Relaxed structures from a DFT study of HCOO adsorbed on Mo(110) precovered with 10.7 CO per nm²

They can include metastable forms and reference structures, such as a clean host or a free molecule. Learned potentials proposed many of the starting structures, and made any amorphous part.

A slab (C13HMo64O14), relaxed in rev-vdW-DF2 with the first 32 atoms held:
92
Lattice="10.9074 0 0 -3.6358 10.2836 0 0 0 22.5" pbc="T T F"
Mo 0 0 6
Mo 2.727 0 6
Mo 5.454 0 6
Mo 8.181 0 6
Mo -0.909 2.571 6
Mo 1.818 2.571 6
Mo 4.545 2.571 6
Mo 7.272 2.571 6
Mo -1.818 5.142 6
Mo 0.909 5.142 6
Mo 3.636 5.142 6
Mo 6.363 5.142 6
Mo -2.727 7.713 6
Mo 0 7.713 6
Mo 2.727 7.713 6
Mo 5.454 7.713 6
Mo 0.909 1.285 8.226
Mo 3.636 1.285 8.226
Mo 6.363 1.285 8.226
Mo 9.089 1.285 8.226
Mo 0 3.856 8.226
Mo 2.727 3.856 8.226
Mo 5.454 3.856 8.226
Mo 8.181 3.856 8.226
Mo -0.909 6.427 8.226
Mo 1.818 6.427 8.226
Mo 4.545 6.427 8.226
Mo 7.272 6.427 8.226
Mo -1.818 8.998 8.226
Mo 0.909 8.998 8.226
Mo 3.636 8.998 8.226
Mo 6.363 8.998 8.226
Mo 4.547 2.571 10.423
Mo 3.654 5.13 10.442
Mo -0.023 7.72 10.427
Mo 2.708 7.688 10.442
Mo 5.45 7.695 10.435
Mo -0.897 10.279 10.437
Mo 1.818 10.279 10.443
Mo 0.001 0.006 10.466
Mo 8.178 0.005 10.466
Mo 1.808 2.561 10.459
Mo 7.282 2.582 10.469
Mo 9.993 2.579 10.492
Mo 6.368 5.144 10.456
Mo 9.077 5.131 10.48
Mo 0.916 5.151 10.472
Mo -2.721 7.714 10.453
Mo 0.932 1.286 12.611
Mo 2.749 3.855 12.645
Mo 1.839 6.457 12.605
Mo 0.928 9.013 12.648
Mo 3.646 1.26 12.691
Mo 6.34 1.291 12.66
Mo 9.101 1.342 12.659
Mo 0.023 3.829 12.704
Mo 8.163 3.821 12.688
Mo 5.495 3.877 12.676
Mo -0.871 6.459 12.701
Mo 4.538 6.456 12.69
Mo -1.797 9.004 12.683
Mo 3.68 9.056 12.693
Mo 6.41 9.068 12.674
Mo 7.285 6.46 12.754
C 10.579 0.048 14.201
C 8.305 5.629 14.357
C 3.629 7.014 14.418
C 6.485 7.368 14.435
C 2.807 1.371 14.537
C 5.727 1.823 14.53
O 8.626 2.654 14.515
C 0.102 6.314 14.467
C 4.057 9.916 14.491
C 2.444 4.218 14.621
C 5.336 4.591 14.581
C -1.607 8.652 14.697
C 1.248 9.18 14.665
O -0.22 3.476 14.805
O 10.729 0.453 15.312
C 9.637 2.979 15.268
O 8.47 5.374 15.498
O 3.329 7.143 15.539
O 0.41 6.28 15.589
O 6.302 7.592 15.566
O 4.232 10.196 15.608
O 2.524 1.373 15.663
O 5.596 1.929 15.679
O 5.346 4.808 15.719
O 2.37 4.341 15.765
O -1.616 8.538 15.843
O 1.34 9.251 15.812
H 9.547 2.785 16.347

A slab (C13HMo64O14), relaxed in rev-vdW-DF2 with the first 32 atoms held:
92
Lattice="10.9074 0 0 -3.6358 10.2836 0 0 0 22.5" pbc="T T F"
Mo 0 0 6
Mo 2.727 0 6
Mo 5.454 0 6
Mo 8.181 0 6
Mo -0.909 2.571 6
Mo 1.818 2.571 6
Mo 4.545 2.571 6
Mo 7.272 2.571 6
Mo -1.818 5.142 6
Mo 0.909 5.142 6
Mo 3.636 5.142 6
Mo 6.363 5.142 6
Mo -2.727 7.713 6
Mo 0 7.713 6
Mo 2.727 7.713 6
Mo 5.454 7.713 6
Mo 0.909 1.285 8.226
Mo 3.636 1.285 8.226
Mo 6.363 1.285 8.226
Mo 9.089 1.285 8.226
Mo 0 3.856 8.226
Mo 2.727 3.856 8.226
Mo 5.454 3.856 8.226
Mo 8.181 3.856 8.226
Mo -0.909 6.427 8.226
Mo 1.818 6.427 8.226
Mo 4.545 6.427 8.226
Mo 7.272 6.427 8.226
Mo -1.818 8.998 8.226
Mo 0.909 8.998 8.226
Mo 3.636 8.998 8.226
Mo 6.363 8.998 8.226
Mo 5.447 0.01 10.438
Mo 4.551 2.556 10.423
Mo 7.264 2.586 10.419
Mo -1.818 5.145 10.425
Mo 3.612 5.114 10.443
Mo 6.363 5.145 10.445
Mo 5.468 7.693 10.449
Mo -0.903 10.281 10.432
Mo 8.195 0 10.473
Mo -0.905 2.573 10.502
Mo 1.806 2.566 10.502
Mo 0.887 5.149 10.454
Mo -2.726 7.713 10.455
Mo 0.007 7.72 10.457
Mo 2.731 7.741 10.471
Mo -3.618 10.272 10.459
Mo 6.358 1.277 12.636
Mo 9.066 1.277 12.601
Mo 2.757 3.883 12.596
Mo 5.447 3.872 12.636
Mo 3.637 9.022 12.62
Mo 0.917 1.265 12.705
Mo 3.654 1.319 12.687
Mo 8.153 3.836 12.68
Mo -0.011 3.893 12.713
Mo -0.884 6.423 12.674
Mo 1.857 6.42 12.701
Mo 7.291 6.407 12.694
Mo 4.594 6.474 12.688
Mo -1.848 8.984 12.702
Mo 6.35 9.019 12.697
Mo 0.903 9.01 12.758
C 2.641 5.629 14.391
C 2.08 8.393 14.353
C 5.451 9.777 14.355
C 3.276 2.168 14.47
C 8.519 2.986 14.466
C 7.971 5.836 14.536
C -2.763 8.854 14.526
C -0.099 9.642 14.462
C -0.206 6.463 14.599
C 5.281 6.91 14.554
C 6.163 1.09 14.67
C 5.595 4 14.682
O 0.548 1.452 14.755
O 0.346 3.667 14.758
C 0.443 2.558 15.372
O 2.847 5.333 15.503
O 2.445 8.313 15.466
O 5.153 10.048 15.454
O 3.132 2.454 15.592
O 8.649 2.691 15.589
O -0.272 9.78 15.609
O 8.124 5.692 15.679
O 0.007 6.508 15.734
O 5.43 7.076 15.694
O -2.973 8.798 15.668
O 6.079 0.995 15.814
O 5.652 4.045 15.831
H 0.436 2.556 16.471

A slab (C13HMo64O14), relaxed in rev-vdW-DF2 with the first 32 atoms held:
92
Lattice="10.9074 0 0 -3.6358 10.2836 0 0 0 22.5" pbc="T T F"
Mo 0 0 6
Mo 2.727 0 6
Mo 5.454 0 6
Mo 8.181 0 6
Mo -0.909 2.571 6
Mo 1.818 2.571 6
Mo 4.545 2.571 6
Mo 7.272 2.571 6
Mo -1.818 5.142 6
Mo 0.909 5.142 6
Mo 3.636 5.142 6
Mo 6.363 5.142 6
Mo -2.727 7.713 6
Mo 0 7.713 6
Mo 2.727 7.713 6
Mo 5.454 7.713 6
Mo 0.909 1.285 8.226
Mo 3.636 1.285 8.226
Mo 6.363 1.285 8.226
Mo 9.089 1.285 8.226
Mo 0 3.856 8.226
Mo 2.727 3.856 8.226
Mo 5.454 3.856 8.226
Mo 8.181 3.856 8.226
Mo -0.909 6.427 8.226
Mo 1.818 6.427 8.226
Mo 4.545 6.427 8.226
Mo 7.272 6.427 8.226
Mo -1.818 8.998 8.226
Mo 0.909 8.998 8.226
Mo 3.636 8.998 8.226
Mo 6.363 8.998 8.226
Mo 1.804 2.588 10.445
Mo 7.291 2.563 10.421
Mo -1.817 5.138 10.426
Mo 3.624 5.136 10.426
Mo -2.722 7.712 10.447
Mo 1.822 10.269 10.429
Mo 2.742 0.009 10.474
Mo 8.19 0.001 10.493
Mo -0.908 2.569 10.457
Mo 4.529 2.582 10.478
Mo 6.353 5.118 10.454
Mo 0.924 5.159 10.468
Mo -0.015 7.726 10.451
Mo 2.723 7.727 10.481
Mo 5.473 7.723 10.452
Mo 7.261 10.267 10.456
Mo 3.634 1.3 12.626
Mo 6.353 1.278 12.605
Mo 5.444 3.843 12.613
Mo 1.813 6.439 12.633
Mo 4.523 6.381 12.605
Mo 7.295 6.427 12.647
Mo 0.923 1.321 12.663
Mo 9.092 1.291 12.681
Mo 8.162 3.827 12.677
Mo -0.036 3.872 12.718
Mo -0.878 6.458 12.68
Mo -1.843 9.008 12.697
Mo 3.663 9.005 12.667
Mo 6.324 8.956 12.667
Mo 2.709 3.873 12.764
Mo 0.925 9.018 12.775
C 3.707 3.132 14.387
C 7.137 3.955 14.425
C 1.709 4.772 14.361
C 1.985 8.311 14.384
C -2.761 9.485 14.426
C -0.019 9.872 14.394
C -1.033 4.098 14.494
O 5.159 9.088 14.528
C 6.234 1.085 14.627
C 0.91 1.955 14.604
C 4.36 6.154 14.633
C 7.095 6.794 14.645
C -0.884 7.016 14.65
O 9.096 1.007 14.81
C 5.245 10.148 15.276
O 4.009 2.908 15.494
O 6.77 3.979 15.533
O 1.534 5.064 15.485
O 2.297 8.127 15.5
O -0.213 10.18 15.508
O -1.215 4.152 15.645
O -3.063 9.586 15.554
O 0.961 2.142 15.744
O 6.191 0.971 15.775
O 4.273 6.04 15.776
O 7.043 6.928 15.789
O -0.828 7.203 15.789
H 5.102 10.012 16.358

A slab (C13HMo64O14), relaxed in rev-vdW-DF2 with the first 32 atoms held:
92
Lattice="10.9074 0 0 -3.6358 10.2836 0 0 0 22.5" pbc="T T F"
Mo 0 0 6
Mo 2.727 0 6
Mo 5.454 0 6
Mo 8.181 0 6
Mo -0.909 2.571 6
Mo 1.818 2.571 6
Mo 4.545 2.571 6
Mo 7.272 2.571 6
Mo -1.818 5.142 6
Mo 0.909 5.142 6
Mo 3.636 5.142 6
Mo 6.363 5.142 6
Mo -2.727 7.713 6
Mo 0 7.713 6
Mo 2.727 7.713 6
Mo 5.454 7.713 6
Mo 0.909 1.285 8.226
Mo 3.636 1.285 8.226
Mo 6.363 1.285 8.226
Mo 9.089 1.285 8.226
Mo 0 3.856 8.226
Mo 2.727 3.856 8.226
Mo 5.454 3.856 8.226
Mo 8.181 3.856 8.226
Mo -0.909 6.427 8.226
Mo 1.818 6.427 8.226
Mo 4.545 6.427 8.226
Mo 7.272 6.427 8.226
Mo -1.818 8.998 8.226
Mo 0.909 8.998 8.226
Mo 3.636 8.998 8.226
Mo 6.363 8.998 8.226
Mo -0.916 2.59 10.448
Mo 7.278 2.582 10.432
Mo 6.359 5.14 10.425
Mo 0.93 5.171 10.447
Mo -0.005 7.737 10.423
Mo 8.179 7.702 10.432
Mo -0.9 10.273 10.444
Mo -0.003 0.007 10.472
Mo 5.466 0.006 10.453
Mo 1.806 2.547 10.468
Mo 4.539 2.563 10.456
Mo -1.814 5.146 10.452
Mo 3.65 5.126 10.454
Mo 2.74 7.716 10.495
Mo 5.432 7.686 10.463
Mo 4.549 10.28 10.461
Mo 0.894 1.283 12.636
Mo -0.916 6.41 12.642
Mo 1.78 6.404 12.593
Mo 6.327 1.215 12.677
Mo 3.607 1.291 12.704
Mo 9.031 1.287 12.708
Mo -0.039 3.791 12.698
Mo 2.709 3.874 12.693
Mo 5.446 3.855 12.659
Mo 8.156 3.866 12.685
Mo 4.562 6.415 12.711
Mo 7.297 6.482 12.682
Mo -1.783 9.031 12.675
Mo 0.885 8.952 12.678
Mo 3.653 8.995 12.717
Mo 6.423 9.067 12.655
C 6.691 10.202 14.348
C 5.326 0.831 14.441
C 2.632 1.776 14.426
C 1.991 4.68 14.405
C 8.076 1.591 14.497
C 7.503 4.458 14.525
C 7.032 7.332 14.505
C 1.293 8.16 14.487
C -0.47 3.256 14.608
C 4.769 3.869 14.584
C -0.962 6.163 14.679
C -1.36 9.134 14.676
O 4.273 6.65 14.761
O 3.989 8.856 14.782
C 4.147 7.752 15.386
O 10.508 0.18 15.48
O 2.278 1.886 15.533
O 1.808 4.992 15.516
O 5.159 0.69 15.591
O 7.858 1.651 15.637
O 6.959 7.541 15.65
O 1.445 7.866 15.604
O -0.57 3.076 15.747
O 4.577 3.844 15.723
O 7.369 4.598 15.671
O -0.985 6.092 15.827
O -1.254 9.207 15.822
H 4.181 7.742 16.485

A slab (C13HMo64O14), relaxed in rev-vdW-DF2 with the first 32 atoms held:
92
Lattice="10.9074 0 0 -3.6358 10.2836 0 0 0 22.5" pbc="T T F"
Mo 0 0 6
Mo 2.727 0 6
Mo 5.454 0 6
Mo 8.181 0 6
Mo -0.909 2.571 6
Mo 1.818 2.571 6
Mo 4.545 2.571 6
Mo 7.272 2.571 6
Mo -1.818 5.142 6
Mo 0.909 5.142 6
Mo 3.636 5.142 6
Mo 6.363 5.142 6
Mo -2.727 7.713 6
Mo 0 7.713 6
Mo 2.727 7.713 6
Mo 5.454 7.713 6
Mo 0.909 1.285 8.226
Mo 3.636 1.285 8.226
Mo 6.363 1.285 8.226
Mo 9.089 1.285 8.226
Mo 0 3.856 8.226
Mo 2.727 3.856 8.226
Mo 5.454 3.856 8.226
Mo 8.181 3.856 8.226
Mo -0.909 6.427 8.226
Mo 1.818 6.427 8.226
Mo 4.545 6.427 8.226
Mo 7.272 6.427 8.226
Mo -1.818 8.998 8.226
Mo 0.909 8.998 8.226
Mo 3.636 8.998 8.226
Mo 6.363 8.998 8.226
Mo 1.805 2.588 10.446
Mo 7.292 2.562 10.421
Mo -1.816 5.138 10.425
Mo 3.625 5.136 10.426
Mo -2.721 7.711 10.447
Mo 1.822 10.269 10.43
Mo 2.743 0.009 10.473
Mo 8.191 0.001 10.493
Mo -0.908 2.569 10.457
Mo 4.529 2.582 10.478
Mo 6.353 5.118 10.454
Mo 0.925 5.159 10.468
Mo -0.014 7.726 10.451
Mo 2.723 7.727 10.482
Mo 5.474 7.722 10.452
Mo 7.262 10.267 10.456
Mo 3.635 1.3 12.626
Mo 6.353 1.278 12.605
Mo 5.445 3.842 12.613
Mo 1.815 6.439 12.633
Mo 4.525 6.382 12.605
Mo 7.296 6.428 12.647
Mo 0.924 1.321 12.663
Mo 9.093 1.29 12.681
Mo 8.163 3.826 12.676
Mo -0.035 3.872 12.717
Mo -0.877 6.458 12.68
Mo -1.843 9.008 12.697
Mo 3.664 9.005 12.668
Mo 6.325 8.955 12.668
Mo 2.71 3.874 12.765
Mo 0.925 9.018 12.775
C 3.712 3.128 14.385
C 7.14 3.941 14.426
C 1.724 4.771 14.366
C 1.989 8.304 14.38
C -2.758 9.484 14.427
C -0.016 9.871 14.395
C -1.028 4.103 14.494
O 5.165 9.086 14.531
C 6.239 1.072 14.625
C 0.911 1.956 14.604
C 4.378 6.153 14.634
C 7.117 6.784 14.649
C -0.87 7.018 14.65
O 9.099 1.006 14.811
C 5.252 10.147 15.278
O 4.015 2.902 15.491
O 6.776 3.961 15.535
O 1.546 5.064 15.489
O 2.3 8.118 15.496
O -0.21 10.18 15.509
O -1.212 4.16 15.644
O -3.058 9.585 15.556
O 0.962 2.143 15.744
O 6.198 0.953 15.773
O 4.296 6.039 15.777
O 7.072 6.914 15.794
O -0.809 7.206 15.788
H 5.112 10.011 16.36
